DD-r²SCAN run on alpha-Al2O3 (space group R-3c), H–Ga defect pair (H_i–Ga_Al), global-minimum configuration found for each charge state (remark: not checked against measurements) finished: relaxation volume in charge state -1 with the Fermi level at the valence band maximum = 7.6 Å3, Ω_rel for q = -1 with E_F at the conduction-band minimum = -0.5 Å3, biaxial strain coefficient of the formation energy ((001) plane, tensile strain positive) in charge state -1, Fermi energy at the valence-band maximum = -449 meV/%, rate of change of formation energy with axial tensile strain, stress applied along [100] only, charge -1, electron chemical potential at the valence band maximum = -158 meV/%